Relaxed structures from a DFT study of Hf on Si's site at the 90° Shockley partial in Si (Fd-3m)

They can include metastable forms and reference structures, such as a clean host or a free molecule. Learned potentials proposed many of the starting structures, and made any amorphous part.

The defect in the dipole's cell (HfSi575, charge -1, net moment 0.9 μB), relaxed in r2SCAN:
576
Lattice="18.8602 -18.9094 0.0129 21.0645 18.9094 -0.0214 0 0 15.3992" pbc="T T T"
Si 21.826 -15.347 0.014
Si 21.737 -12.989 0.013
Si 17.283 -12.209 0.011
Si 23.922 -12.158 0.015
Si 10.546 -9.874 0.009
Si 17.257 -9.844 0.011
Si 23.899 -9.816 0.015
Si 19.483 -9.057 0.014
Si 19.514 -6.698 0.018
Si 26.129 -6.693 0.017
Si 8.263 -5.881 0.006
Si 15.069 -5.902 0.008
Si 21.74 -5.905 0.02
Si 28.339 -5.924 0.041
Si 15.171 -3.537 0.01
Si 21.847 -3.549 0.022
Si 3.68 -2.754 0.011
Si 17.443 -2.763 0.014
Si 24.078 -2.754 0.022
Si 17.744 -0.416 0.021
Si 24.281 -0.4 0.042
Si 1.078 0.397 0.013
Si 19.979 0.397 0.01
Si 20.267 2.744 0.016
Si 26.978 2.748 0.023
Si 7.341 2.793 0.001
Si 13.749 2.89 0.022
Si 29.318 3.399 0.016
Si 22.513 3.547 0.018
Si 15.961 3.594 0.014
Si 29.354 5.806 0.008
Si 16.023 5.929 0.013
Si 22.624 5.905 0.01
Si 31.598 6.631 -0.013
Si 18.232 6.705 0.007
Si 24.865 6.686 0.014
Si 11.646 9.063 -0.003
Si 18.253 9.051 0.004
Si 24.897 9.051 0.003
Si 13.861 9.8 0.031
Si 20.46 9.849 -0.003
Si 27.132 9.832 0.008
Si 20.424 12.205 -0.011
Si 27.107 12.208 -0.004
Si 22.632 12.998 -0.011
Si 22.536 15.356 -0.018
Si 28.395 -3.576 0.066
Si 30.607 -2.857 0.147
Si 3.345 -0.395 0.071
Si 7.63 0.429 0.07
Si 26.491 0.434 0.113
Si 13.844 12.126 0.065
Si 13.353 0.607 0.269
Si 31.099 -0.594 0.598
Si 11.138 0.615 1.258
Si 33.304 -0.6 1.625
Si 11.725 -3.427 1.807
Si 10.581 2.866 1.763
Si 16.315 -16.15 1.921
Si 18.517 -15.347 1.932
Si 18.418 -12.991 1.932
Si 25.024 -12.957 1.925
Si 13.89 -12.261 1.928
Si 20.626 -12.199 1.936
Si 13.89 -9.868 1.925
Si 20.595 -9.843 1.936
Si 27.188 -9.817 1.915
Si 16.129 -9.067 1.938
Si 29.406 -9.094 1.933
Si 9.432 -9.042 1.935
Si 22.803 -9.041 1.941
Si 29.404 -6.773 1.946
Si 16.165 -6.692 1.944
Si 22.83 -6.691 1.944
Si 9.438 -6.637 1.926
Si 18.41 -5.912 1.945
Si 25.045 -5.907 1.941
Si 11.689 -5.826 1.868
Si 4.836 -3.529 1.94
Si 33.745 -2.886 1.907
Si 20.763 -2.754 1.949
Si 14.061 -2.706 1.914
Si 37.693 0.398 1.872
Si 16.977 2.742 1.942
Si 4.074 2.763 1.929
Si 23.602 2.754 1.948
Si 32.721 3.376 1.908
Si 19.201 3.541 1.944
Si 6.226 3.61 1.905
Si 12.716 3.726 1.927
Si 32.714 5.793 1.907
Si 19.305 5.896 1.933
Si 25.979 5.899 1.945
Si 12.739 6.034 1.936
Si 28.25 6.629 1.948
Si 14.959 6.721 1.941
Si 21.527 6.698 1.934
Si 8.343 6.769 1.867
Si 14.965 9.046 1.95
Si 28.27 9.029 1.93
Si 21.561 9.058 1.925
Si 17.159 9.842 1.928
Si 23.784 9.851 1.925
Si 17.124 12.186 1.919
Si 23.759 12.215 1.917
Si 19.314 12.989 1.915
Si 25.982 13.015 1.918
Si 19.213 15.34 1.898
Si 21.397 16.145 1.903
Si 21.07 18.503 1.902
Si 31.603 -6.024 2.015
Si 18.517 -3.551 1.951
Si 25.13 -3.555 1.95
Si 27.343 -2.78 1.984
Si 7.061 -2.703 1.952
Si 14.536 -0.378 2.015
Si 20.987 -0.399 1.964
Si 27.563 -0.421 1.979
Si 4.477 0.416 1.993
Si 16.755 0.391 1.972
Si 23.22 0.412 1.957
Si 30.368 2.638 2.01
Si 25.885 3.536 1.963
Si 31.582 -3.701 2.069
Si 6.791 -0.337 2.104
Si 29.783 0.331 2.284
Si 11.239 -0.343 3.466
Si 34.269 0.337 3.621
Si 9.469 3.684 3.698
Si 15.062 -13.013 3.848
Si 26.089 -9.066 3.847
Si 12.777 -9.033 3.842
Si 12.795 -6.634 3.824
Si 10.664 -2.649 3.754
Si 36.574 -0.415 3.753
Si 1.094 0.405 3.827
Si 33.985 2.701 3.802
Si 13.691 2.779 3.834
Si 36.208 3.531 3.818
Si 9.451 6.009 3.769
Si 31.607 6.636 3.842
Si 18.246 9.031 3.847
Si 20.452 9.837 3.85
Si 27.151 9.871 3.844
Si 20.42 12.194 3.839
Si 27.149 12.261 3.838
Si 22.625 12.988 3.84
Si 22.523 15.345 3.828
Si 18.111 16.146 3.82
Si 19.643 -16.145 3.858
Si 21.83 -15.342 3.865
Si 21.733 -12.991 3.861
Si 17.286 -12.215 3.856
Si 23.925 -12.192 3.86
Si 10.549 -9.87 3.856
Si 17.261 -9.851 3.858
Si 23.89 -9.849 3.862
Si 19.486 -9.062 3.862
Si 19.52 -6.703 3.865
Si 26.092 -6.738 3.863
Si 28.307 -6.035 3.866
Si 15.055 -5.874 3.868
Si 21.742 -5.903 3.868
Si 8.326 -5.8 3.859
Si 28.327 -3.728 3.883
Si 34.82 -3.611 3.854
Si 15.131 -3.499 3.877
Si 21.844 -3.549 3.871
Si 8.314 -3.385 3.851
Si 3.658 -2.763 3.855
Si 24.067 -2.753 3.872
Si 17.423 -2.75 3.881
Si 3.329 -0.403 3.859
Si 17.708 -0.401 3.948
Si 24.279 -0.399 3.87
Si 13.437 0.421 3.908
Si 19.963 0.399 3.919
Si 26.496 0.384 3.869
Si 20.27 2.747 3.874
Si 26.982 2.713 3.899
Si 7.295 2.895 3.857
Si 15.913 3.536 3.863
Si 22.514 3.553 3.872
Si 29.355 5.828 3.904
Si 16.005 5.883 3.86
Si 22.628 5.914 3.861
Si 18.216 6.68 3.857
Si 24.87 6.706 3.863
Si 11.645 6.772 3.857
Si 11.642 9.092 3.864
Si 24.91 9.077 3.851
Si 13.864 9.804 3.875
Si 13.851 12.126 3.899
Si 16.025 12.955 3.85
Si 30.469 -2.879 3.999
Si 29.32 3.429 3.959
Si 7.703 0.604 4.122
Si 29.906 -0.625 4.487
Si 9.908 0.606 5.125
Si 27.721 -0.607 5.58
Si 10.446 2.851 5.63
Si 11.715 -3.435 5.741
Si 33.447 -0.424 5.654
Si 37.698 0.396 5.68
Si 8.357 6.75 5.719
Si 19.225 15.344 5.746
Si 21.102 18.512 5.728
Si 16.299 -16.154 5.769
Si 18.507 -15.356 5.782
Si 18.413 -12.997 5.785
Si 25.022 -12.942 5.799
Si 13.941 -12.206 5.774
Si 20.622 -12.206 5.788
Si 20.588 -9.85 5.79
Si 13.916 -9.831 5.766
Si 27.196 -9.825 5.767
Si 22.796 -9.056 5.787
Si 29.402 -9.063 5.801
Si 9.432 -9.04 5.781
Si 16.151 -9.049 5.782
Si 16.183 -6.683 5.783
Si 22.818 -6.709 5.794
Si 29.401 -6.739 5.811
Si 9.438 -6.641 5.781
Si 31.612 -6.012 5.828
Si 18.426 -5.908 5.791
Si 25.029 -5.936 5.789
Si 11.684 -5.831 5.762
Si 18.537 -3.551 5.795
Si 25.092 -3.599 5.799
Si 4.82 -3.547 5.774
Si 27.302 -2.888 5.793
Si 20.786 -2.75 5.803
Si 33.713 -2.792 5.757
Si 7.03 -2.706 5.767
Si 14.022 -2.699 5.825
Si 21.066 -0.402 5.821
Si 4.312 0.409 5.814
Si 23.302 0.41 5.817
Si 16.96 2.74 5.797
Si 4.076 2.774 5.779
Si 23.604 2.759 5.799
Si 19.192 3.538 5.794
Si 25.873 3.542 5.801
Si 32.861 3.509 5.762
Si 6.234 3.632 5.801
Si 12.661 3.581 5.76
Si 12.705 5.927 5.769
Si 19.301 5.896 5.785
Si 25.975 5.908 5.789
Si 32.785 5.884 5.761
Si 14.926 6.67 5.78
Si 21.526 6.694 5.786
Si 28.226 6.691 5.79
Si 14.953 9.002 5.783
Si 21.559 9.053 5.776
Si 28.258 9.069 5.775
Si 17.152 9.808 5.771
Si 23.782 9.845 5.777
Si 17.132 12.151 5.757
Si 23.753 12.207 5.766
Si 19.314 12.986 5.761
Si 25.975 12.999 5.764
Si 21.409 16.149 5.753
Si 31.59 -3.687 5.866
Si 6.524 -0.372 5.88
Si 16.585 0.401 5.87
Si 30.637 2.685 5.856
Si 14.266 -0.338 5.959
Si 31.266 0.372 6.075
Si 9.814 -0.372 7.311
Si 34.829 -3.64 7.649
Si 10.412 -2.68 7.597
Si 36.728 -0.41 7.638
Si 26.795 0.361 7.592
Si 34.52 0.368 7.568
Si 9.465 3.675 7.59
Si 9.442 5.999 7.646
Si 19.636 -16.148 7.711
Si 21.826 -15.346 7.716
Si 15.072 -12.994 7.705
Si 21.737 -12.989 7.714
Si 17.293 -12.201 7.712
Si 23.922 -12.158 7.716
Si 10.554 -9.854 7.708
Si 17.265 -9.836 7.713
Si 23.9 -9.816 7.715
Si 19.49 -9.05 7.716
Si 12.789 -9.047 7.693
Si 26.108 -9.033 7.694
Si 12.819 -6.665 7.674
Si 19.525 -6.69 7.721
Si 26.131 -6.693 7.712
Si 8.263 -5.88 7.706
Si 15.073 -5.896 7.709
Si 21.753 -5.896 7.722
Si 28.343 -5.928 7.735
Si 28.398 -3.584 7.744
Si 8.188 -3.507 7.696
Si 15.174 -3.532 7.712
Si 21.866 -3.538 7.732
Si 3.68 -2.754 7.714
Si 17.446 -2.759 7.718
Si 24.105 -2.741 7.729
Si 17.751 -0.413 7.732
Si 24.47 -0.4 7.682
Si 1.075 0.397 7.721
Si 19.99 0.397 7.726
Si 20.27 2.746 7.721
Si 27.039 2.723 7.685
Si 34.019 2.708 7.689
Si 7.339 2.792 7.702
Si 13.746 2.89 7.723
Si 22.517 3.547 7.724
Si 29.337 3.49 7.696
Si 36.227 3.549 7.688
Si 15.957 3.596 7.716
Si 16.021 5.93 7.714
Si 22.625 5.906 7.713
Si 29.362 5.87 7.692
Si 11.645 6.743 7.691
Si 18.23 6.707 7.709
Si 24.867 6.686 7.718
Si 31.615 6.659 7.684
Si 11.643 9.068 7.7
Si 18.253 9.053 7.703
Si 24.898 9.052 7.706
Si 13.867 9.78 7.703
Si 27.132 9.837 7.708
Si 20.459 9.851 7.699
Si 13.858 12.098 7.708
Si 20.425 12.207 7.691
Si 27.106 12.211 7.696
Si 16.034 12.932 7.671
Si 22.632 13.001 7.692
Si 22.536 15.359 7.685
Si 18.119 16.135 7.666
Si 30.613 -2.87 7.824
Si 3.343 -0.395 7.775
Si 7.627 0.429 7.769
Si 13.347 0.608 7.971
Si 31.162 -0.614 8.224
Si 11.134 0.615 8.96
Si 33.33 -0.621 9.311
Si 11.724 -3.426 9.507
Si 10.579 2.867 9.464
Si 16.315 -16.148 9.631
Si 18.518 -15.345 9.637
Si 18.421 -12.988 9.636
Si 25.024 -12.956 9.626
Si 13.904 -12.242 9.629
Si 20.629 -12.195 9.637
Si 13.899 -9.854 9.626
Si 20.601 -9.838 9.638
Si 27.187 -9.816 9.615
Si 16.137 -9.058 9.639
Si 29.4 -9.084 9.641
Si 9.434 -9.038 9.638
Si 22.811 -9.033 9.642
Si 29.405 -6.759 9.649
Si 16.172 -6.684 9.645
Si 22.846 -6.68 9.646
Si 9.439 -6.635 9.627
Si 18.418 -5.906 9.646
Si 25.067 -5.892 9.641
Si 11.689 -5.824 9.569
Si 4.835 -3.531 9.643
Si 33.772 -2.908 9.587
Si 14.059 -2.704 9.614
Si 20.777 -2.747 9.65
Si 21.071 -0.398 9.645
Si 27.689 -0.383 9.635
Si 23.35 0.397 9.612
Si 37.692 0.399 9.603
Si 16.975 2.748 9.645
Si 23.634 2.746 9.637
Si 4.074 2.763 9.631
Si 32.753 3.422 9.602
Si 19.2 3.544 9.644
Si 25.922 3.498 9.637
Si 6.226 3.61 9.606
Si 12.714 3.727 9.627
Si 32.732 5.826 9.607
Si 19.304 5.899 9.634
Si 25.997 5.875 9.631
Si 12.737 6.035 9.636
Si 28.255 6.64 9.649
Si 14.956 6.728 9.639
Si 21.526 6.7 9.635
Si 8.342 6.77 9.568
Si 28.27 9.036 9.631
Si 14.961 9.054 9.643
Si 21.56 9.059 9.627
Si 17.158 9.842 9.626
Si 23.784 9.851 9.626
Si 17.122 12.185 9.617
Si 23.758 12.215 9.62
Si 19.311 12.99 9.615
Si 25.982 13.012 9.622
Si 19.21 15.341 9.602
Si 21.395 16.146 9.608
Si 21.069 18.504 9.618
Si 31.634 -6.109 9.663
Si 31.646 -3.818 9.67
Si 18.527 -3.544 9.653
Si 25.17 -3.536 9.659
Si 27.405 -2.754 9.683
Si 7.059 -2.704 9.654
Si 14.533 -0.377 9.715
Si 4.476 0.416 9.695
Si 16.75 0.395 9.672
Si 30.406 2.761 9.66
Si 6.79 -0.338 9.805
Si 30.013 0.463 9.879
Si 11.237 -0.344 11.167
Si 34.196 0.311 11.359
Si 9.469 3.685 11.398
Si 12.777 -9.031 11.543
Si 26.103 -9.048 11.549
Si 12.796 -6.633 11.524
Si 10.663 -2.65 11.455
Si 36.528 -0.42 11.468
Si 1.096 0.406 11.536
Si 33.962 2.686 11.511
Si 13.69 2.779 11.533
Si 36.189 3.522 11.522
Si 9.451 6.009 11.469
Si 31.608 6.638 11.544
Si 18.242 9.035 11.549
Si 24.915 9.065 11.546
Si 20.415 12.195 11.542
Si 27.15 12.255 11.542
Si 22.622 12.988 11.541
Si 22.518 15.344 11.532
Si 18.101 16.146 11.523
Si 19.645 -16.143 11.562
Si 21.832 -15.337 11.567
Si 15.055 -13.019 11.551
Si 21.737 -12.985 11.562
Si 17.281 -12.218 11.558
Si 23.93 -12.182 11.561
Si 10.551 -9.87 11.557
Si 17.261 -9.853 11.559
Si 23.9 -9.835 11.563
Si 19.486 -9.062 11.562
Si 19.524 -6.703 11.564
Si 26.115 -6.71 11.568
Si 28.334 -5.987 11.589
Si 15.055 -5.873 11.567
Si 21.749 -5.901 11.568
Si 8.326 -5.802 11.56
Si 28.424 -3.658 11.608
Si 34.813 -3.619 11.56
Si 15.131 -3.498 11.575
Si 21.855 -3.548 11.57
Si 8.314 -3.387 11.552
Si 30.713 -2.996 11.614
Si 3.655 -2.764 11.558
Si 24.085 -2.754 11.572
Si 17.423 -2.748 11.576
Si 3.33 -0.404 11.564
Si 17.726 -0.401 11.631
Si 24.356 -0.411 11.565
Si 13.434 0.422 11.606
Si 19.991 0.396 11.586
Si 26.595 0.374 11.609
Si 20.279 2.746 11.565
Si 27.014 2.715 11.595
Si 7.295 2.895 11.557
Si 15.909 3.545 11.564
Si 22.527 3.545 11.557
Si 29.359 5.829 11.601
Si 16 5.896 11.562
Si 22.635 5.907 11.554
Si 18.214 6.684 11.557
Si 24.88 6.69 11.55
Si 11.644 6.772 11.557
Si 11.641 9.093 11.565
Si 13.865 9.802 11.578
Si 20.449 9.839 11.551
Si 27.154 9.863 11.55
Si 13.851 12.121 11.603
Si 16.024 12.95 11.551
Si 29.339 3.434 11.657
Si 7.705 0.604 11.822
Hf 29.242 -0.92 11.903
Si 9.909 0.607 12.825
Si 10.448 2.851 13.33
Si 11.715 -3.437 13.44
Si 33.258 -0.454 13.364
Si 37.675 0.389 13.382
Si 8.357 6.751 13.419
Si 21.088 18.511 13.429
Si 16.288 -16.159 13.471
Si 18.498 -15.358 13.483
Si 18.41 -12.998 13.485
Si 25.023 -12.941 13.499
Si 13.919 -12.227 13.475
Si 20.621 -12.205 13.488
Si 13.906 -9.847 13.466
Si 20.591 -9.848 13.489
Si 27.196 -9.825 13.468
Si 16.142 -9.059 13.481
Si 29.399 -9.062 13.499
Si 9.431 -9.046 13.483
Si 22.8 -9.049 13.487
Si 16.177 -6.691 13.48
Si 22.826 -6.7 13.494
Si 29.408 -6.737 13.526
Si 9.437 -6.646 13.482
Si 18.421 -5.913 13.487
Si 25.041 -5.919 13.494
Si 11.683 -5.833 13.462
Si 18.532 -3.555 13.488
Si 25.126 -3.579 13.491
Si 4.82 -3.549 13.473
Si 20.779 -2.752 13.492
Si 27.328 -2.789 13.535
Si 33.706 -2.793 13.464
Si 7.03 -2.707 13.467
Si 14.021 -2.699 13.523
Si 21.063 -0.404 13.498
Si 4.318 0.41 13.514
Si 23.295 0.411 13.486
Si 30.59 2.573 13.547
Si 16.963 2.741 13.491
Si 4.079 2.775 13.479
Si 23.604 2.757 13.491
Si 19.196 3.536 13.485
Si 25.873 3.538 13.492
Si 32.807 3.46 13.466
Si 6.235 3.633 13.5
Si 12.662 3.581 13.459
Si 32.761 5.846 13.462
Si 12.706 5.926 13.467
Si 19.303 5.895 13.481
Si 25.977 5.902 13.485
Si 14.923 6.683 13.488
Si 21.529 6.69 13.479
Si 28.232 6.667 13.5
Si 14.945 9.02 13.5
Si 21.56 9.05 13.473
Si 28.262 9.051 13.482
Si 17.149 9.812 13.475
Si 23.784 9.838 13.471
Si 17.123 12.154 13.465
Si 23.753 12.202 13.463
Si 19.306 12.988 13.463
Si 25.975 12.996 13.464
Si 19.211 15.345 13.451
Si 21.399 16.148 13.456
Si 31.623 -6.04 13.556
Si 31.606 -3.733 13.606
Si 6.527 -0.373 13.58
Si 16.593 0.401 13.554
Si 27.537 -0.437 13.683
Si 14.271 -0.339 13.652
Si 30.957 0.185 13.72
Si 9.816 -0.372 15.011
Si 34.444 0.345 15.226
Si 10.414 -2.681 15.296
Si 36.676 -0.414 15.326
Si 9.466 3.676 15.29
Si 9.443 5.999 15.346
Si 19.637 -16.149 15.407
Si 15.06 -13.008 15.403
Si 12.781 -9.06 15.392
Si 26.107 -9.034 15.394
Si 12.814 -6.674 15.373
Si 34.808 -3.634 15.367
Si 8.19 -3.508 15.395
Si 33.991 2.685 15.383
Si 36.202 3.536 15.386
Si 11.648 6.74 15.387
Si 16.025 12.939 15.382
Si 18.101 16.135 15.373
